Simulation summary

According to r2SCAN+rVV10, tetragonal ZnInGaTe4 (space group I-4, No. 82) (at 600 K) has a lattice contribution to the thermal conductivity of 2.0 W/mK, a kL (no isotope scattering) of 2.0 W/mK, a lattice thermal conductivity including grain-boundary scattering (100 nm grains) of 1.3 W/mK, a phonon thermal diffusivity of 1.5 mm²/s, a ρc_v of 1.28 MJ/(m³ K) and a heat-capacity-weighted anharmonic phonon linewidth as a percentage of frequency of 2.5.
At the r2SCAN level, triclinic Ba8Bi4O17 (space group P1, No. 1) shows a static dielectric constant of 25.
At the r2SCAN level, rhombohedral CsAsF6 (space group R-3, No. 148) (remark: without LO-TO splitting) shows a highest optical phonon frequency at Γ of 674 cm⁻¹.
According to r2SCAN, tetragonal ordered Ga0.5Al0.5P (space group I-42d, No. 122) (at 300 K) has a wavenumber below which vibrational modes carry 50% of the heat current of 50 cm⁻¹ and a wavenumber below which vibrational modes carry 90% of the heat current of 134 cm⁻¹.
At the r2SCAN level, hexagonal YHSe (space group P-6m2, No. 187) (at 300 K) shows a lattice contribution to the thermal conductivity of 27 W/mK, a kL (no isotope scattering) of 33 W/mK, a lattice thermal conductivity including grain-boundary scattering (100 nm grains) of 16 W/mK, a phonon thermal diffusivity of 15 mm²/s, a ρc_v of 1.75 MJ/(m³ K) and a heat-capacity-weighted anharmonic phonon linewidth as a percentage of frequency of 0.24.
According to r2SCAN+rVV10, Ni(SCN)2 (space group C2/m) has a one-dimensional rms displacement of Ni atoms at 298 K of 0.107 Å, a one-dimensional rms displacement of C atoms at 298 K of 0.109 Å, a one-dimensional rms displacement of N atoms at 298 K of 0.119 Å and a one-dimensional rms displacement of S atoms at 298 K of 0.110 Å.
At the r2SCAN + SOC level, p-type conduction in rhombohedral KNO3 (space group R3m, No. 160) shows a thermopower at 600 K for a doping level of 1e+18 cm⁻³ of 781 μV K⁻¹, a thermopower at 600 K for a doping level of 1e+19 cm⁻³ of 583 μV K⁻¹, a thermopower at 600 K for a doping level of 1e+20 cm⁻³ of 385 μV K⁻¹ and a thermopower at 600 K for a doping level of 1e+21 cm⁻³ of 195 μV K⁻¹.
According to r2SCAN, cubic PtSnSe (space group P213, No. 198) (remark: signs depend on the cell's orientation) has a piezoelectric charge constant (d14) of -0.9 pC/N.